Relaxed structures from a DFT study of W on Zn's site in MgZn7Se8 (F-43m)

They can include metastable forms and reference structures, such as a clean host or a free molecule. Learned potentials proposed many of the starting structures, and made any amorphous part.

A periodic cell (Mg4Se32WZn27), relaxed in DD-RSH-CAM:
64
Lattice="0 11.4043 0 -11.4043 0 0 0 0 11.4043" pbc="T T T"
Zn -8.552 2.852 0.003
Se -9.954 1.45 1.447
Se -4.279 1.424 1.42
Se -7.146 4.257 1.438
Se -1.428 4.268 1.423
Se -9.98 7.125 1.419
Se -4.251 7.153 1.443
Se -7.136 9.977 1.423
Se -1.444 9.959 1.439
Zn -5.706 2.847 2.839
Zn -8.558 5.697 2.839
Zn -2.842 5.704 2.838
Zn -5.701 8.562 2.837
Zn -0.004 8.55 2.846
Zn -2.853 11.399 2.846
Zn -8.553 0.002 2.852
Zn -11.403 2.851 2.853
Se -7.152 1.449 4.248
Se -9.955 4.251 4.249
Se -1.446 7.15 4.248
Se -4.253 9.958 4.248
Se -1.426 1.425 4.272
Se -4.278 4.282 4.272
Se -7.123 7.126 4.271
Se -9.979 9.978 4.271
Mg -5.698 0.009 5.694
Zn -8.566 2.837 5.698
Zn -2.844 2.847 5.699
Mg -11.396 5.706 5.695
W -5.706 5.698 5.7
Zn -8.557 8.56 5.698
Zn -2.842 8.562 5.694
Zn -0.003 11.401 5.699
Se -9.981 1.423 7.128
Se -4.253 1.451 7.149
Se -7.133 4.27 7.128
Se -1.442 4.258 7.141
Se -4.277 7.125 7.117
Se -9.953 7.152 7.149
Se -7.146 9.961 7.141
Se -1.427 9.977 7.128
Zn -2.857 0.001 8.549
Zn -0.007 2.85 8.546
Zn -11.402 8.547 8.549
Zn -8.552 11.396 8.546
Zn -5.703 2.839 8.564
Zn -8.566 5.7 8.563
Zn -2.844 5.698 8.553
Zn -5.706 8.558 8.552
Se -9.953 9.951 9.95
Se -7.136 1.424 9.975
Se -1.452 1.45 9.95
Se -9.98 4.268 9.975
Se -4.253 4.252 9.952
Se -7.152 7.15 9.951
Se -1.423 7.125 9.975
Se -4.279 9.98 9.975
Mg -11.397 0.005 11.393
Zn -2.857 2.849 11.399
Mg -5.697 5.706 11.397
Zn -0.003 5.695 11.403
Zn -8.554 8.546 11.398
Zn -2.852 8.552 11.403
Zn -5.709 11.401 11.402

A periodic cell (Mg4Se32WZn27, net moment 4 μB), relaxed in DD-RSH-CAM:
64
Lattice="0 11.4043 0 -11.4043 0 0 0 0 11.4043" pbc="T T T"
Zn -2.854 2.84 0.004
Zn -0.006 5.694 0
Zn -5.701 11.402 0.001
Se -9.959 1.447 1.448
Se -4.281 1.428 1.434
Se -7.152 4.248 1.43
Se -1.42 4.266 1.416
Se -9.996 7.141 1.398
Se -4.247 7.162 1.429
Se -7.133 9.988 1.415
Se -1.447 9.969 1.442
Zn -8.548 0.008 2.847
Zn -0.009 2.84 2.849
Zn -8.605 5.672 2.798
Zn -2.818 5.734 2.814
Zn -11.401 8.564 2.838
Zn -5.697 8.561 2.827
Zn -5.705 2.87 2.852
Zn -2.857 11.399 2.851
Se -9.967 4.245 4.246
Se -4.251 4.334 4.245
Se -7.177 7.122 4.168
Se -1.434 7.162 4.242
Se -1.439 1.428 4.276
Se -7.149 1.463 4.252
Se -4.256 9.946 4.251
Se -9.972 9.984 4.267
Mg -5.7 0.004 5.695
Zn -8.584 2.837 5.699
Zn -2.857 2.87 5.7
Mg -11.401 5.706 5.696
W -5.745 5.721 5.739
Zn -8.555 8.542 5.678
Zn -2.832 8.561 5.692
Zn -0.006 11.402 5.695
Se -9.985 1.402 7.128
Se -4.257 1.463 7.144
Se -1.435 4.249 7.147
Se -9.951 7.153 7.145
Se -7.138 9.932 7.133
Se -1.419 9.988 7.128
Se -7.209 4.219 7.204
Se -4.174 7.122 7.172
Zn -2.852 0.008 8.543
Zn 0 2.834 8.547
Zn -11.4 8.557 8.546
Zn -8.545 11.382 8.539
Zn -5.703 2.837 8.579
Zn -8.598 5.706 8.594
Zn -2.803 5.672 8.6
Zn -5.683 8.542 8.55
Se -7.149 7.153 9.947
Se -9.951 9.953 9.946
Se -7.134 1.403 9.98
Se -1.452 1.447 9.954
Se -4.25 4.245 9.963
Se -9.997 4.255 9.992
Se -1.403 7.141 9.99
Se -4.272 9.984 9.968
Mg -11.397 0.002 11.393
Zn -8.553 2.834 11.399
Mg -5.7 5.706 11.398
Zn -8.551 8.556 11.396
Zn -2.843 8.565 11.396

A periodic cell (Mg4Se32WZn27, charge -1, net moment 1 μB), relaxed in DD-RSH-CAM with forces of up to 0.11 eV/Å left:
64
Lattice="0 11.4043 0 -11.4043 0 0 0 0 11.4043" pbc="T T T"
Zn -8.548 2.855 0.006
Zn -0.011 5.692 0.006
Zn -5.711 11.392 0.006
Se -9.955 1.448 1.446
Se -4.276 1.423 1.414
Se -7.145 4.258 1.442
Se -1.422 4.259 1.417
Se -9.981 7.127 1.414
Se -4.246 7.158 1.437
Se -7.145 9.982 1.417
Se -1.439 9.965 1.435
Zn -2.851 0.002 2.844
Zn -2.848 5.695 2.845
Zn -11.402 8.552 2.844
Zn -5.708 8.555 2.845
Zn -8.551 0.007 2.854
Zn -11.397 2.853 2.854
Zn -5.659 2.884 2.859
Zn -8.519 5.744 2.859
Se -7.141 1.458 4.235
Se -9.946 4.262 4.235
Se -1.439 7.155 4.242
Se -4.248 9.965 4.242
Se -1.421 1.425 4.27
Se -4.291 4.346 4.284
Se -7.057 7.113 4.284
Se -9.979 9.983 4.27
Mg -5.695 0.009 5.691
Zn -8.584 2.82 5.687
Zn -2.864 2.886 5.655
Mg -11.395 5.708 5.691
Zn -8.518 8.54 5.655
Zn -2.85 8.554 5.7
Zn -0.012 11.392 5.701
W -5.812 5.592 5.806
Se -9.995 1.408 7.129
Se -4.24 1.459 7.138
Se -1.445 4.259 7.14
Se -4.291 7.113 7.052
Se -9.945 7.164 7.138
Se -7.145 9.959 7.14
Se -1.423 9.981 7.137
Se -7.234 4.17 7.232
Zn -2.858 0.006 8.546
Zn -0.009 2.854 8.541
Zn -2.865 5.744 8.514
Zn -11.398 8.546 8.546
Zn -5.66 8.539 8.514
Zn -8.549 11.395 8.542
Zn -5.691 2.82 8.583
Zn -8.584 5.712 8.583
Se -1.45 1.45 9.95
Se -4.24 4.263 9.944
Se -7.14 7.163 9.944
Se -9.954 9.954 9.95
Se -7.139 1.409 9.991
Se -9.995 4.264 9.991
Se -1.42 7.127 9.976
Se -4.276 9.983 9.975
Mg -11.398 0.005 11.393
Zn -2.858 2.851 11.392
Mg -5.695 5.709 11.396
Zn -8.552 8.546 11.392
Zn -2.849 8.554 11.397

A periodic cell (Mg4Se32WZn27, charge -1, net moment 5 μB), relaxed in DD-RSH-CAM:
64
Lattice="0 11.4043 0 -11.4043 0 0 0 0 11.4043" pbc="T T T"
Zn -0.009 5.699 0.004
Zn -5.705 11.394 0.004
Se -9.954 1.45 1.444
Se -4.273 1.418 1.41
Se -7.147 4.257 1.435
Se -1.416 4.263 1.412
Se -9.986 7.131 1.41
Se -4.244 7.16 1.439
Se -7.141 9.987 1.412
Se -1.44 9.963 1.436
Zn -8.554 0.001 2.85
Zn -2.846 0.005 2.841
Zn -11.403 2.85 2.85
Zn -5.687 2.868 2.85
Zn -8.536 5.717 2.85
Zn -2.843 5.697 2.839
Zn -11.399 8.558 2.841
Zn -5.707 8.56 2.839
Se -7.148 1.454 4.239
Se -9.95 4.255 4.239
Se -4.225 4.252 4.221
Se -7.152 7.178 4.221
Se -1.443 7.16 4.239
Se -4.244 9.96 4.239
Se -1.415 1.418 4.268
Se -9.986 9.988 4.268
Mg -5.695 0.008 5.691
Zn -8.572 2.831 5.694
Zn -2.854 2.868 5.683
Mg -11.396 5.708 5.691
Zn -8.536 8.55 5.683
Zn -2.845 8.559 5.703
Zn -0.009 11.394 5.699
W -5.791 5.613 5.781
Se -10.001 1.402 7.127
Se -4.244 1.454 7.144
Se -1.439 4.257 7.142
Se -9.95 7.16 7.144
Se -4.228 7.176 7.145
Se -7.147 9.965 7.142
Se -1.417 9.987 7.136
Se -7.254 4.15 7.25
Zn -8.551 -0.001 8.546
Zn -2.854 0.001 8.549
Zn 0 2.852 8.546
Zn -2.855 5.717 8.531
Zn -5.687 8.549 8.53
Zn 0.001 8.55 8.549
Zn -5.699 2.831 8.569
Zn -8.573 5.705 8.569
Se -1.448 1.45 9.949
Se -4.244 4.255 9.945
Se -7.148 7.16 9.945
Se -9.954 9.956 9.949
Se -7.133 1.402 9.997
Se -10.002 4.271 9.997
Se -1.416 7.131 9.981
Se -4.272 9.988 9.981
Mg -11.397 0.007 11.392
Zn -2.854 2.85 11.398
Zn -8.551 2.853 11.4
Mg -5.695 5.708 11.392
Zn -8.554 8.55 11.398
Zn -2.846 8.558 11.395

A periodic cell (Mg4Se32WZn27, charge -2), relaxed in DD-RSH-CAM with forces of up to 0.14 eV/Å left:
64
Lattice="0 11.4043 0 -11.4043 0 0 0 0 11.4043" pbc="T T T"
Zn -0.009 5.708 0.007
Zn -5.696 11.398 0.007
Se -4.261 1.443 1.406
Se -9.932 1.474 1.417
Se -7.135 4.27 1.428
Se -1.427 4.282 1.427
Se -9.964 7.144 1.407
Se -4.235 7.171 1.446
Se -7.124 9.979 1.427
Se -1.433 9.972 1.432
Zn -8.54 0.01 2.826
Zn -2.845 0.015 2.845
Zn -11.394 2.868 2.826
Zn -11.393 8.558 2.846
Zn -5.627 2.932 2.865
Zn -2.903 5.66 2.902
Zn -8.472 5.78 2.865
Zn -5.743 8.505 2.9
Se -7.113 1.448 4.19
Se -9.956 4.295 4.191
Se -1.447 7.17 4.234
Se -4.235 9.961 4.233
Se -1.408 1.443 4.261
Se -9.965 9.997 4.261
Se -4.385 4.378 4.383
Se -7.027 7.024 4.38
Zn -8.556 2.85 5.571
Zn -2.867 2.933 5.626
Zn -8.472 8.54 5.625
Mg -5.681 0.01 5.68
Mg -11.396 5.725 5.68
Zn -2.904 8.503 5.742
Zn -0.01 11.396 5.696
W -5.994 5.417 5.991
Se -4.384 7.022 7.025
Se -9.976 1.43 7.082
Se -4.191 1.448 7.111
Se -1.429 4.27 7.135
Se -9.956 7.215 7.11
Se -7.136 9.977 7.135
Se -1.429 9.977 7.123
Se -7.376 4.03 7.377
Zn -8.524 0.037 8.523
Zn -2.827 0.01 8.539
Zn -11.369 2.882 8.523
Zn -2.867 5.78 8.471
Zn -5.627 8.54 8.472
Zn -11.394 8.58 8.537
Zn -5.57 2.85 8.556
Zn -8.556 5.836 8.556
Se -1.418 1.474 9.93
Se -9.932 9.988 9.93
Se -7.084 1.431 9.974
Se -9.975 4.322 9.974
Se -4.19 4.295 9.957
Se -1.408 7.144 9.962
Se -7.112 7.216 9.957
Se -4.262 9.997 9.963
Mg -11.389 0.018 11.387
Zn -8.524 2.882 11.369
Zn -2.826 2.867 11.394
Mg -5.681 5.725 11.395
Zn -8.54 8.58 11.394
Zn -2.846 8.558 11.391

A periodic cell (Mg4Se32WZn27, charge -2, net moment 4 μB), relaxed in DD-RSH-CAM:
64
Lattice="0 11.4043 0 -11.4043 0 0 0 0 11.4043" pbc="T T T"
Zn -0.01 5.701 0.008
Zn -5.704 11.396 0.009
Se -4.271 1.428 1.407
Se -9.942 1.464 1.439
Se -7.138 4.267 1.433
Se -1.417 4.272 1.417
Se -9.979 7.135 1.407
Se -4.235 7.17 1.435
Se -7.134 9.989 1.416
Se -1.436 9.97 1.435
Zn -8.549 0.006 2.846
Zn -2.836 0.02 2.835
Zn -11.399 2.858 2.846
Zn -5.672 2.888 2.846
Zn -8.519 5.733 2.845
Zn -2.843 5.704 2.843
Zn -11.386 8.569 2.836
Zn -5.7 8.566 2.84
Se -7.135 1.463 4.228
Se -9.942 4.271 4.229
Se -4.234 4.278 4.235
Se -7.131 7.178 4.229
Se -1.436 7.171 4.235
Se -4.234 9.97 4.235
Se -1.408 1.427 4.27
Se -9.979 9.998 4.27
Mg -5.689 0.015 5.688
Zn -8.564 2.841 5.674
Zn -2.845 2.887 5.672
Mg -11.392 5.717 5.688
Zn -8.519 8.562 5.673
Zn -2.845 8.561 5.703
Zn -0.009 11.397 5.704
W -5.838 5.581 5.813
Se -9.995 1.411 7.115
Se -4.229 1.463 7.134
Se -1.434 4.267 7.138
Se -9.943 7.176 7.134
Se -4.24 7.165 7.123
Se -7.138 9.972 7.139
Se -1.418 9.987 7.132
Se -7.275 4.127 7.282
Zn -8.537 0.021 8.535
Zn -2.846 0.006 8.547
Zn -11.384 2.869 8.535
Zn -2.846 5.735 8.517
Zn -11.4 8.56 8.547
Zn -5.671 8.558 8.517
Zn -5.673 2.834 8.571
Zn -8.567 5.732 8.567
Se -1.44 1.464 9.941
Se -4.228 4.271 9.942
Se -7.135 7.177 9.942
Se -9.942 9.966 9.94
Se -7.118 1.409 9.996
Se -9.996 4.289 9.995
Se -1.409 7.135 9.977
Se -4.271 9.997 9.977
Mg -11.391 0.015 11.39
Zn -8.536 2.87 11.384
Zn -2.845 2.857 11.399
Mg -5.689 5.717 11.39
Zn -8.549 8.56 11.398
Zn -2.836 8.57 11.385

A periodic cell (Mg4Se32WZn27, net moment 2 μB), relaxed in DD-RSH-CAM with forces of up to 0.11 eV/Å left:
64
Lattice="0 11.4043 0 -11.4043 0 0 0 0 11.4043" pbc="T T T"
Zn -8.55 2.854 0
Zn -0.009 5.701 0.01
Zn -5.7 11.393 0.007
Se -4.277 1.436 1.421
Se -9.953 1.45 1.444
Se -7.142 4.26 1.435
Se -1.43 4.273 1.424
Se -9.97 7.128 1.426
Se -4.242 7.161 1.421
Se -7.13 9.975 1.423
Se -1.441 9.964 1.433
Zn -8.552 0.001 2.846
Zn -2.844 0.011 2.837
Zn -11.395 2.857 2.845
Zn -5.705 2.859 2.845
Zn -2.848 5.721 2.832
Zn -5.673 8.567 2.828
Zn -0.001 8.556 2.841
Zn -8.525 5.717 2.851
Se -7.148 1.45 4.244
Se -9.946 4.263 4.24
Se -1.441 7.153 4.241
Se -4.247 9.978 4.237
Se -1.419 1.432 4.264
Se -4.296 4.334 4.269
Se -7.049 7.115 4.273
Se -9.972 9.976 4.266
Mg -5.695 0.009 5.693
Zn -8.616 2.792 5.674
Zn -2.855 2.876 5.663
Mg -11.396 5.708 5.69
Zn -8.52 8.546 5.665
Zn -2.831 8.582 5.67
Zn -0.009 11.392 5.694
W -5.795 5.601 5.855
Se -10.006 1.4 7.138
Se -4.24 1.46 7.131
Se -1.447 4.262 7.135
Se -9.941 7.161 7.132
Se -4.254 7.159 7.076
Se -7.143 9.96 7.138
Se -1.421 9.982 7.131
Se -7.262 4.133 7.246
Zn -2.853 0.006 8.539
Zn -0.018 2.85 8.546
Zn -2.849 5.715 8.536
Zn -11.393 8.552 8.541
Zn -5.706 8.555 8.546
Zn -8.551 11.395 8.545
Zn -5.67 2.793 8.603
Zn -8.61 5.721 8.598
Se -4.246 4.263 9.943
Se -7.149 7.151 9.947
Se -9.95 9.951 9.95
Se -7.135 1.406 9.993
Se -1.458 1.451 9.951
Se -10.003 4.262 9.993
Se -1.418 7.128 9.965
Se -4.277 9.98 9.963
Mg -11.398 0.008 11.389
Zn -2.855 2.859 11.397
Mg -5.693 5.707 11.393
Zn -8.552 8.55 11.4
Zn -2.842 8.561 11.383

A periodic cell (Mg4Se32WZn27, net moment 4 μB), relaxed in DD-RSH-CAM with forces of up to 0.13 eV/Å left:
64
Lattice="0 11.4043 0 -11.4043 0 0 0 0 11.4043" pbc="T T T"
Zn -0.009 5.703 0.013
Zn -8.554 8.547 0
Zn -5.703 11.392 0.01
Se -4.271 1.419 1.404
Se -7.147 4.253 1.427
Se -1.426 4.276 1.422
Se -9.969 7.122 1.433
Se -4.234 7.16 1.423
Se -7.13 9.973 1.423
Se -1.435 9.96 1.439
Se -9.952 1.449 1.45
Zn -2.838 0.013 2.832
Zn -5.713 2.83 2.817
Zn -11.398 2.86 2.845
Zn -8.527 5.698 2.849
Zn -2.85 5.711 2.835
Zn -11.402 8.552 2.844
Zn -5.658 8.58 2.818
Zn -8.555 11.397 2.847
Se -7.151 1.444 4.237
Se -9.938 4.256 4.248
Se -4.289 4.264 4.201
Se -7.07 7.15 4.246
Se -1.451 7.153 4.244
Se -4.234 9.974 4.239
Se -1.418 1.433 4.267
Se -9.971 9.967 4.273
Mg -5.694 0.008 5.691
Zn -8.59 2.794 5.684
Zn -2.861 2.866 5.666
Mg -11.396 5.708 5.69
Zn -8.527 8.549 5.694
Zn -2.837 8.573 5.684
Zn -0.009 11.39 5.692
W -5.789 5.631 5.808
Se -10.012 1.403 7.13
Se -4.244 1.462 7.136
Se -1.465 4.269 7.127
Se -9.936 7.15 7.139
Se -4.265 7.216 7.149
Se -7.145 9.967 7.141
Se -1.419 9.981 7.124
Se -7.248 4.142 7.249
Zn -2.85 0.003 8.54
Zn -0.023 2.858 8.539
Zn -2.851 5.727 8.54
Zn -11.393 8.551 8.537
Zn -8.56 11.398 8.542
Zn -5.683 2.789 8.607
Zn -8.588 5.709 8.598
Zn -5.712 8.586 8.574
Se -1.456 1.454 9.946
Se -4.245 4.261 9.936
Se -7.15 7.158 9.95
Se -9.95 9.946 9.95
Se -7.143 1.396 9.999
Se -10.014 4.269 9.993
Se -1.411 7.131 9.969
Se -4.269 10.001 9.983
Mg -11.396 0.008 11.389
Zn -8.561 2.853 11.399
Zn -2.852 2.858 11.397
Mg -5.694 5.707 11.39
Zn -2.836 8.566 11.385

A periodic cell (Mg4Se32WZn27, charge -1, net moment 3 μB), relaxed in DD-RSH-CAM:
64
Lattice="0 11.4043 0 -11.4043 0 0 0 0 11.4043" pbc="T T T"
Zn -2.862 2.844 0.008
Zn -8.567 8.564 0.015
Zn -5.698 11.394 0.004
Se -4.311 1.441 1.433
Se -9.949 1.455 1.448
Se -7.166 4.279 1.43
Se -1.384 4.268 1.378
Se -9.978 7.124 1.432
Se -4.268 7.178 1.444
Se -7.133 9.987 1.424
Se -1.456 9.966 1.439
Zn -2.858 0.023 2.844
Zn -2.768 5.768 2.762
Zn -11.401 8.563 2.84
Zn -5.754 2.925 2.905
Zn 0.001 2.855 2.857
Zn -8.493 5.725 2.912
Zn -5.734 8.556 2.882
Zn -8.56 11.395 2.854
Se -4.001 4.17 4.094
Se -9.962 4.272 4.244
Se -4.249 9.967 4.246
Se -7.162 1.436 4.251
Se -1.388 1.394 4.28
Se -7.092 7.135 4.32
Se -1.446 7.186 4.254
Se -9.982 9.974 4.275
W -5.669 5.266 5.58
Mg -5.699 0.008 5.696
Zn -2.802 2.833 5.739
Zn -8.506 2.915 5.681
Mg -0.001 5.718 5.695
Zn -2.914 8.52 5.721
Zn -8.524 8.564 5.687
Zn -11.393 11.383 5.717
Se -4.384 7.045 7.039
Se -9.972 1.443 7.106
Se -9.963 7.184 7.145
Se -1.452 9.967 7.121
Se -4.251 1.456 7.157
Se -1.436 4.274 7.167
Se -7.155 9.982 7.157
Se -7.242 4.255 7.29
Zn -11.4 2.85 8.549
Zn -2.913 5.725 8.497
Zn -5.696 8.53 8.503
Zn -8.562 0.026 8.555
Zn -5.7 2.865 8.565
Zn -8.616 5.755 8.613
Zn -0.02 8.561 8.553
Zn -2.863 11.394 8.553
Se -1.458 1.448 9.946
Se -9.964 9.961 9.948
Se -7.124 1.417 9.995
Se -10.006 4.273 9.996
Se -4.242 4.262 9.958
Se -1.452 7.129 9.958
Se -7.157 7.189 9.962
Se -4.287 9.964 9.963
Mg 0.001 0.012 11.4
Zn -8.548 2.862 11.398
Mg -5.706 5.715 11.389
Zn -0.001 5.721 11.387
Zn -2.857 8.559 11.395

A periodic cell (Mg4Se32WZn27, charge -1, net moment 5 μB), relaxed in DD-RSH-CAM:
64
Lattice="0 11.4043 0 -11.4043 0 0 0 0 11.4043" pbc="T T T"
Zn -2.866 2.843 0.007
Zn -8.539 2.855 0.004
Zn -8.56 8.572 0.011
Se -4.295 1.414 1.414
Se -7.155 4.273 1.448
Se -1.383 4.264 1.382
Se -9.987 7.139 1.417
Se -4.255 7.178 1.438
Se -7.131 9.99 1.429
Se -1.453 9.967 1.44
Se -9.946 1.452 1.45
Zn -2.863 0.012 2.848
Zn -2.768 5.759 2.767
Zn -11.398 8.572 2.845
Zn -8.547 0.007 2.861
Zn -11.402 2.85 2.859
Zn -5.71 2.9 2.882
Zn -8.534 5.737 2.872
Zn -5.728 8.547 2.872
Se -4.051 4.195 4.093
Se -9.955 4.266 4.244
Se -1.398 1.396 4.276
Se -7.149 1.465 4.256
Se -7.122 7.131 4.278
Se -1.439 7.183 4.251
Se -9.969 9.982 4.276
Se -4.252 9.955 4.252
W -5.742 5.308 5.611
Mg -5.696 0.01 5.699
Zn -8.538 2.886 5.705
Zn -2.821 2.852 5.708
Mg -11.403 5.714 5.698
Zn -8.527 8.544 5.684
Zn -2.895 8.524 5.73
Zn -11.398 11.381 5.711
Se -9.987 1.418 7.117
Se -4.253 1.47 7.145
Se -4.312 7.084 7.087
Se -7.147 9.962 7.149
Se -1.444 9.982 7.122
Se -1.438 4.267 7.161
Se -9.966 7.182 7.15
Se -7.283 4.223 7.299
Zn -8.553 0.013 8.548
Zn -2.869 0 8.545
Zn -11.4 2.848 8.546
Zn -2.886 5.731 8.518
Zn -5.68 8.521 8.507
Zn -5.705 2.868 8.558
Zn -8.621 5.752 8.617
Zn -0.024 8.568 8.551
Se -1.461 1.451 9.944
Se -9.96 9.965 9.949
Se -7.122 1.414 9.991
Se -10.001 4.267 10.005
Se -4.244 4.263 9.957
Se -1.433 7.133 9.973
Se -7.154 7.182 9.962
Se -4.288 9.974 9.96
Mg -0.002 0.015 11.398
Zn -11.403 5.717 11.392
Mg -5.701 5.713 11.397
Zn -2.857 8.568 11.388
Zn -5.701 11.39 11.402

A periodic cell (Mg4Se32WZn27, charge +1, net moment 1 μB), relaxed in DD-RSH-CAM:
64
Lattice="0 11.4043 0 -11.4043 0 0 0 0 11.4043" pbc="T T T"
Se -9.959 1.449 1.445
Se -4.279 1.42 1.421
Se -7.15 4.253 1.433
Se -1.435 4.267 1.425
Se -9.979 7.123 1.424
Se -4.256 7.149 1.44
Se -7.139 9.975 1.42
Se -1.448 9.953 1.439
Zn -5.74 2.817 2.815
Zn -0.007 2.841 2.846
Zn -8.588 5.654 2.815
Zn -2.827 5.73 2.817
Zn -5.681 8.58 2.814
Zn -0.007 8.551 2.841
Zn -8.566 11.399 2.842
Zn -2.851 11.394 2.839
Se -7.158 1.438 4.246
Se -9.964 4.246 4.25
Se -1.448 7.146 4.247
Se -4.256 9.956 4.246
Se -1.431 1.421 4.267
Se -4.291 4.267 4.281
Se -7.122 7.122 4.276
Se -9.983 9.973 4.267
Mg -5.702 0.002 5.693
Zn -8.588 2.813 5.67
Zn -2.825 2.817 5.728
Mg -11.402 5.702 5.693
W -5.698 5.705 5.693
Zn -8.584 8.577 5.724
Zn -2.823 8.581 5.668
Zn -0.004 11.399 5.696
Se -9.982 1.421 7.127
Se -4.256 1.44 7.15
Se -7.119 4.275 7.108
Se -1.443 4.253 7.139
Se -9.961 7.146 7.146
Se -4.283 7.125 7.115
Se -7.151 9.96 7.141
Se -1.429 9.975 7.128
Zn -0.007 2.841 8.549
Zn -5.68 2.816 8.579
Zn -8.59 5.73 8.581
Zn -2.822 5.654 8.581
Zn -0.005 8.55 8.551
Zn -5.738 8.577 8.577
Zn -8.563 11.393 8.55
Zn -2.852 11.399 8.555
Se -1.454 1.448 9.95
Se -9.958 9.946 9.949
Se -7.14 1.422 9.971
Se -4.259 4.246 9.956
Se -9.98 4.266 9.969
Se -7.155 7.144 9.954
Se -1.432 7.124 9.97
Se -4.279 9.973 9.973
Mg -11.402 0 11.393
Zn -8.56 2.842 11.401
Zn -2.855 2.839 11.402
Mg -5.702 5.702 11.397
Zn -0.005 5.693 11.401
Zn -8.562 8.548 11.4
Zn -2.851 8.553 11.401
Zn -5.711 11.4 11.399

A periodic cell (Mg4Se32WZn27, charge +1, net moment 3 μB), relaxed in DD-RSH-CAM with forces of up to 0.19 eV/Å left:
64
Lattice="0 11.4043 0 -11.4043 0 0 0 0 11.4043" pbc="T T T"
Zn -8.561 2.843 0.001
Zn -0.009 5.698 -0.001
Se -9.959 1.448 1.449
Se -4.28 1.434 1.423
Se -7.15 4.252 1.443
Se -1.43 4.273 1.42
Se -9.97 7.121 1.422
Se -4.25 7.154 1.428
Se -7.135 9.978 1.413
Se -1.45 9.952 1.44
Zn -2.846 0.002 2.835
Zn -5.73 2.831 2.832
Zn -0.005 2.848 2.842
Zn -8.568 5.675 2.832
Zn -2.818 5.743 2.809
Zn -11.402 8.553 2.836
Zn -5.657 8.6 2.799
Zn -8.559 11.398 2.839
Se -7.153 1.442 4.246
Se -9.955 4.252 4.249
Se -1.437 7.154 4.24
Se -4.247 9.972 4.238
Se -1.433 1.434 4.27
Se -4.28 4.334 4.27
Se -7.062 7.141 4.257
Se -9.973 9.97 4.268
Zn -2.808 8.6 5.647
Zn -8.619 2.78 5.661
Zn -2.841 2.832 5.72
Mg -0.003 5.7 5.694
Zn -8.568 8.567 5.716
Mg -5.703 11.401 5.695
Zn -0.008 11.395 5.693
W -5.776 5.639 5.768
Se -9.999 1.404 7.132
Se -4.256 1.443 7.144
Se -1.452 4.252 7.141
Se -9.952 7.145 7.139
Se -4.266 7.142 7.052
Se -7.151 9.952 7.142
Se -1.422 9.978 7.125
Se -7.221 4.167 7.211
Zn -0.002 8.55 8.547
Zn -2.849 11.399 8.55
Zn -5.67 2.78 8.609
Zn -0.011 2.842 8.551
Zn -8.614 5.727 8.604
Zn -2.84 5.676 8.559
Zn -5.725 8.567 8.559
Zn -8.562 11.391 8.552
Se -1.459 1.447 9.949
Se -4.258 4.253 9.945
Se -7.149 7.144 9.943
Se -9.958 9.943 9.948
Se -7.142 1.404 9.989
Se -9.997 4.263 9.987
Se -1.432 7.122 9.961
Se -4.278 9.971 9.963
Mg 0 -0.001 11.395
Zn -2.852 2.848 11.399
Mg -5.703 5.7 11.398
Zn -8.557 8.549 11.396
Zn -2.846 8.554 11.392
Zn -5.704 11.396 11.403

A periodic cell (Mg4Se32WZn27, charge +1, net moment 3 μB), relaxed in DD-RSH-CAM:
64
Lattice="0 11.4043 0 -11.4043 0 0 0 0 11.4043" pbc="T T T"
Zn -5.712 0.013 0.01
Zn -11.391 5.692 0.01
Zn -2.849 8.555 0.015
Se -9.959 1.445 1.439
Se -4.284 1.444 1.432
Se -7.159 4.244 1.421
Se -1.446 4.278 1.42
Se -9.96 7.12 1.432
Se -7.126 9.958 1.42
Se -1.444 9.959 1.448
Se -4.258 7.146 1.45
Zn -5.762 2.824 2.83
Zn -0.025 2.832 2.825
Zn -8.58 5.642 2.83
Zn -2.856 5.707 2.845
Zn -5.697 8.547 2.845
Zn -0.001 8.546 2.835
Zn -8.572 11.378 2.825
Zn -2.858 11.402 2.835
Se -7.17 1.415 4.231
Se -9.989 4.234 4.231
Se -1.445 7.143 4.238
Se -4.261 9.959 4.239
Se -1.441 1.427 4.268
Se -4.348 4.292 4.312
Se -7.112 7.056 4.312
Se -9.977 9.962 4.268
Zn -8.618 2.786 5.63
Zn -2.738 8.666 5.622
Zn -11.391 0.013 5.687
Mg -5.702 0.004 5.693
Zn -2.846 2.829 5.717
Mg -11.4 5.702 5.693
Zn -8.575 8.558 5.717
W -5.587 5.817 5.85
Se -7.157 4.246 7.021
Se -9.982 1.422 7.126
Se -4.255 1.444 7.147
Se -1.45 4.253 7.135
Se -9.96 7.148 7.147
Se -7.151 9.953 7.135
Se -1.384 10.019 7.138
Se -4.112 7.292 7.183
Zn -5.703 2.834 8.54
Zn -0.005 2.843 8.544
Zn -8.57 5.701 8.54
Zn -8.561 11.398 8.543
Zn -2.848 0.01 8.557
Zn -2.783 5.662 8.612
Zn -11.394 8.556 8.557
Zn -5.741 8.621 8.612
Se -4.268 4.251 9.933
Se -7.153 7.136 9.933
Se -7.131 1.428 9.956
Se -1.452 1.46 9.953
Se -9.976 4.272 9.956
Se -1.404 7.137 9.998
Se -9.944 9.952 9.953
Se -4.267 10 9.998
Zn -8.57 2.834 11.383
Zn -2.862 2.847 11.395
Mg -5.701 5.703 11.396
Zn -8.556 8.542 11.395
Mg -0.001 11.403 11.391
